Zr₆CN₂ (P-31m, No. 162), neutral N vacancy (VN), 27-atom host supercell, chemical potentials taken from the elemental phases / GGA-PBEsol / E_form: 4.34 eV
Mo₃WS₂Se₆ (Pm, No. 6), neutral Se vacancy (VSe) (site 1 of 6), 24-atom host supercell, chemical potentials taken from the elemental phases / r²SCAN (remark: doubtful: it includes the strain energy of another functional's geometry) / E_form: 2.85 eV